Calculated properties

When InF3 (R-3c) at ambient pressure is measured, the band gap is 8.2 eV. According to DFT-r2SCAN, InF3 (indium(III) fluoride) (R-3c) (external pressure of 15 GPa) has a theoretical E_gap of 5.3 eV.
According to PET-MAD-S 1.6 (machine-learned potential), LiBiBr6 (R-3) has an elastic constant C44 of 2.77 GPa, a VRH Poisson's ratio of 0.386, a longitudinal sound velocity v_l (polycrystalline) of 2.000 km/s, a speed of sound (shear waves, polycrystal) of 0.861 km/s and a Debye temperature Θ_D from the average sound velocity of 93.19 K.
At the DFT-PBE level, Li2MnCoP2 (P-4m2) shows a bulk modulus B_0 of 78 GPa.
At the HSE06@PBE level, Ca2GeO4 (Pbam) shows a theoretical direct band gap of 4.664 eV.
At the DFT (LDA) level, TiNiAl (Amm2) shows a theoretical E_gap of 0.0 eV.
At the SevenNet-0 (machine-learned potential) level, hafnium zirconium oxide (HfZr3O8) (P-4m2) (biaxial ε_∥ = +0.75%, (001) plane) shows an E_strained − E_unstrained of 2.082 meV atom⁻¹ and an average in-plane stress (σ_xx + σ_yy)/2 (tensile > 0) of 3.801 GPa.
According to DFT-r2SCAN, Pb2ZrTaO6 (P4/mmm) has a volume per atom of 14 Å³ per atom.
According to DFT-PBE, a 2D sheet of Sb2STe2 (remark: doubtful) has an electron affinity χ of 5.0 eV.